Simulation summary

[PBEsol, harmonic] CsSrHTe (space group P-6m2), element: Sr: PBEsol rms displacement of Sr along one axis at 298 K = 0.132 angstrom